r2SCAN+rVV10 run on C13H13AgN4O3S (space group #2), (010) face, outermost layer H, subsurface 2 H and C, from the bulk band edges finished: ionization energy = 4.97 eV